Simulation summary

β-Si3N4(0001) with 6.0 NH2/nm² and 6.0 NH/nm², gain peak (mostly the N-H stretch of weakly hydrogen-bonded NH bonded to Ru and Si) in the infrared difference spectrum (after less before, reacting groups only, field normal to the surface, 20 cm-1 line width) of the step N-H* + RuCp2 → N-Ru(C5H5)* + CpH, 1.5 nm² cell | r2SCAN+rVV10 (remark: such values missed their lab check in r2SCAN+rVV10; the product may have lower forms) | harmonic normal-mode frequency: 3532 1/cm
monoclinic (P21/c) Hf0.5Zr0.5O2 with Ba on 6.25% of the cation sites and compensating vacancies on 3.12% of the O sites, clamped to the polar phase's (001) plane at 0% biaxial strain, in its own lowest orientation, one quasi-random Hf15Zr15Ba2O62 cell | DFT-PBEsol (remark: not checked against measurements) | mean static relative permittivity at constant strain: 20.0 | clamped out-of-plane static dielectric constant with the long axis normal to the film and the 2-fold axis in-plane: 17.2 | average high-frequency dielectric constant ε_∞: 5.11 | lowest eigenvalue of the clamped static dielectric tensor: 16.6 | intermediate principal static dielectric constant (strain-clamped): 21.4 | maximum principal static dielectric constant, strain-clamped: 21.9
a-In-Ga-O (cation ratio In:Ga = 2:1), O atom (bonded to 2 In and 2 Ga; 3.91 Å from the defect) at an O vacancy (charge +2; the missing O was bonded to 3 In; nearest metals In at 2.2 Å, In at 2.3 Å, In at 2.5 Å, In at 3.4 Å and In at 3.4 Å) | HSE06 on r2SCAN geometries (remark: such values missed their lab check; a learned potential made the glass) | ¹⁷O quadrupole coupling C_Q (eQV_zz/h): -1.40 MHz
a-La2Si2O7, reaction La-O + HCl → La-Cl + H-O of one molecule with one La-O bond, at one 2.43 Å bond picked for a low transition state, with the attacked La bonded to 9 O, and the leaving O to 1 Si and 2 La at angles of 103° and 110° to the bond | r2SCAN+rVV10 (remark: this method missed its lab check on reaction energies; a learned potential made the glass; other bonds change too; the search is unsure in glasses with a metal; the molecule falls apart with no barrier; the attacked bond doesn't fully break) | ΔG of reaction at 25 °C, 1 bar per gas: -0.88 eV | ΔG of reaction at 400 °C, 1 bar per gas: -0.31 eV | ΔG of reaction at 900 °C, 1 bar per gas: 0.41 eV
GaAs, Ca diffusing interstitially, path: the lowest for long-range travel, charge +2 | DFT-r2SCAN (remark: this method missed its lab check) | ΔP_min, lowest principal value of the transition-state elastic dipole tensor less the orientational average of the ground-state one (P > 0 for expansion): -6.1 eV | intermediate principal value of the saddle-point elastic dipole tensor relative to the orientation-averaged ground state (positive = expansive): 8.0 eV | max. principal value of the migration dipole tensor, transition state minus orientational average of the ground state (> 0 for expansion): 8.0 eV
4H-SiC(11-20), clean before adsorbing 1.9 Cl nm⁻², removal of one surface atom as SiCl(g), 1.07 nm² cell | RPBE//r2SCAN+rVV10 (remark: not checked against measurements; an upper bound) | energy of removal at the most favourable site found, using surface ligands where any are needed: 4.35 eV
monoclinic Hf0.5Zr0.5O2 (P21/c) with Ca on 3.12% of its metal sites, 1.56% of its O sites vacant as charge compensation and an extra 1.56% vacant without it, stress-free, one quasi-random Zr16Hf15CaO62 cell | r2SCAN+rVV10 (remark: not checked against measurements) | mean static relative permittivity at constant strain: 18.4 | average high-frequency dielectric constant ε_∞: 4.87 | lowest eigenvalue of the clamped static dielectric tensor: 15.3 | intermediate principal static dielectric constant (strain-clamped): 19.3 | maximum principal static dielectric constant, strain-clamped: 20.7
amorphous HfO2 with a surface fluorine density of 6.7 nm⁻², S atom (bonded to 2 H, and to Hf of the surface) of intact adsorbed H2S, coverage 0.84 per nm² | r2SCAN+rVV10 (remark: one small patch, and a learned potential made the glass; the surface is metastable, as it has a lower form) | minimum bond distance r_min(S–H): 1.34 Å | distance from S to its farthest bonded H neighbor: 1.35 Å | S–Hf(surf) bond length: 2.80 Å | vertical distance above the highest heavy atom of the adsorbate-free surface: 0.0 Å